Calculated properties

[PBEsol] orthorhombic W2Mo2Ir3Pt [Cmm2]: bulk modulus B0 = 344 GPa
[r²SCAN] Rb2LiBi [Cmcm], +2% biaxial strain in the (001) plane: ΔE vs. the undeformed cell = 2.358 meV/atom, direction-averaged in-plane stress σip (positive for tension) = 0.440 GPa